Computed values

Task: estimate the r²SCAN-D4//ωB97X-D3(BJ) (ωB97X-V for some structures) result for the gas-phase oxidative addition Ru(PhEt) + HF → RuH(PhEt)F (PhEt: ethylbenzene) (remark: the same calculation in ωB97M-V missed its lab check on activation energies).
Answer: H(TS) − H(separated reactants) at 298 K on the triplet (S = 1) surface -8.8 kJ mol⁻¹

Task: estimate the PW6B95-D3(BJ)//ωB97X-D3(BJ) result for the gas-phase oxygen atom transfer (OAT) reaction of RhCl(PF3)2 with N2O forming RhOCl(PF3)2 and N2 (remark: the same calculation in ωB97M-V missed its lab check on activation energies; spin-contaminated; a lower saddle may exist; a far lower saddle may exist).
Answer: activation enthalpy ΔH‡ at 298 K for the singlet pathway from isolated reactants 143.5 kJ mol⁻¹

Task: estimate the ωB97M-V//ωB97X-D3(BJ) result for the gas-phase abstraction Co(tmeda)Cl2 + NH2 → Co(CH3N(CH3)CH2CHN(CH3)CH3)Cl2 + NH3 (tmeda: tetramethylethylenediamine) (remark: this method missed its lab check on activation energies; spin-contaminated).
Answer: H(TS) − H(separated reactants) at 298 K on the triplet (S = 1) surface 2.8 kJ mol⁻¹

Task: estimate the ωB97M-V//ωB97X-D3(BJ) result for the gas-phase protolysis Ti(N(CH3)2)3Cp + N2H4 → Ti(N(CH3)2)2(NH2NH)Cp + HN(CH3)2 (remark: this method missed its lab check on activation energies).
Answer: activation enthalpy ΔH‡ at 298 K for the singlet pathway from isolated reactants 65.4 kJ mol⁻¹

Task: estimate the ωB97M-V//ωB97X-D3(BJ) result for the gas-phase reaction Ru(acac)2(CO) + SiH3NHSiH3 → RuH(N(SiH3)2)(acac)2(CO) (second reactant: a molecular model of an imide bridge; surface modeled: silicon nitride; acac: acetylacetonate) (remark: not checked against measurements).
Answer: activation enthalpy ΔH‡ at 298 K for the singlet pathway from isolated reactants 115.5 kJ mol⁻¹

Q: What does ωB97M-V//ωB97X-D3(BJ) give for the protolytic ligand substitution of RuCl4(g) with (CH3)2NNH2(g) that produces Ru(CH3N(CH3)NH)Cl3(g) and releases HCl(g) (remark: this method missed its lab check on activation energies; the saddle lies below the separated products; a ground state's spin is unsure)?
A: The activation enthalpy ΔH‡ at 298 K for the singlet pathway from isolated reactants is -74.0 kJ mol⁻¹.

Task: estimate the ωB97M-V//ωB97X-D3(BJ) result for the oxidative addition RhH(CO)3(g) + CH3CH2I(g) → RhH(C2H5)I(CO)3(g) (remark: this method missed its lab check on activation energies; backside and radical paths weren't searched).
Answer: activation enthalpy ΔH‡ at 298 K for the singlet pathway from isolated reactants 117.9 kJ mol⁻¹

Task: estimate the r²SCAN-D4//ωB97X-D3(BJ) result for the gas-phase ligand exchange Ta(CH3O)2(CH3)3 + Al(CH3)3 → Ta(CH3O)(CH3)4 + Al(CH3O)(CH3)2 (remark: not checked against measurements; the saddle lies below the separated products).
Answer: activation enthalpy ΔH‡ at 298 K for the singlet pathway from isolated reactants 17.5 kJ mol⁻¹

Q: What does r²SCAN-D4//ωB97X-D3(BJ) give for the gas-phase protolysis Si(OCH3)4 + CH3SH → Si(OCH3)3(SCH3) + CH3OH (remark: the same calculation in ωB97M-V missed its lab check on activation energies)?
A: The activation enthalpy ΔH‡ at 298 K for the singlet pathway from isolated reactants is 114.4 kJ mol⁻¹.

Q: What does r²SCAN-D4//ωB97X-D3(BJ) give for the gas-phase oxidative addition CuCp + HCl → CuHCpCl (remark: the same calculation in ωB97M-V missed its lab check on activation energies)?
A: The H(TS) − H(separated reactants) at 298 K on the triplet (S = 1) surface is 73.7 kJ mol⁻¹.

Q: What does PW6B95-D3(BJ)//ωB97X-D3(BJ) give for the vapor-phase ligand metathesis of WO2Cl2 with GeH4 giving WH(O)2Cl and GeH3Cl (remark: not checked against measurements)?
A: The activation enthalpy ΔH‡ at 298 K for the singlet pathway from isolated reactants is 112.6 kJ mol⁻¹.

Task: estimate the PBE0-D3(BJ)//ωB97X-D3(BJ) result for the gas-phase protolysis Ni(CH2CHCH2)Cp + H2O2 → Ni(OOH)Cp + CH3CHCH2 (remark: the same calculation in ωB97M-V missed its lab check on activation energies).
Answer: H(TS) − H(separated reactants) at 298 K on the triplet (S = 1) surface 48.8 kJ mol⁻¹

Q: What does PW6B95-D3(BJ)//ωB97X-D3(BJ) give for the gas-phase protolysis AlH(CH3)2 + H2 → AlH2(CH3) + CH4 (remark: the same calculation in ωB97M-V missed its lab check on activation energies)?
A: The activation enthalpy ΔH‡ at 298 K for the singlet pathway from isolated reactants is 105.5 kJ mol⁻¹.

Task: estimate the PW6B95-D3(BJ)//ωB97X-D3(BJ) result for the gas-phase protolysis MoH2(EtCp)2 + N2H4 → MoH(NH2NH)(EtCp)2 + H2 (remark: the same calculation in ωB97M-V missed its lab check on activation energies).
Answer: activation enthalpy ΔH‡ at 298 K for the singlet pathway from isolated reactants 236.9 kJ mol⁻¹

Q: What does r²SCAN-D4//ωB97X-D3(BJ) give for the bimolecular gas-phase abstraction step O + IrH(CO)4 → Ir(CO)4 + OH (remark: the same calculation in ωB97M-V missed its lab check on activation energies; strong spin-orbit coupling is left out)?
A: The H(TS) − H(separated reactants) at 298 K on the triplet (S = 1) surface is -19.7 kJ mol⁻¹.

Q: What does ωB97M-V//ωB97X-D3(BJ) give for the homogeneous gas-phase protolytic reaction between IrF6 and H2O2 producing Ir(OOH)F5 and HF (remark: this method missed its lab check on activation energies; strong spin-orbit coupling is left out)?
A: The ΔH‡ for the quartet channel at T = 298 K referenced to the isolated reactants is -10.3 kJ mol⁻¹.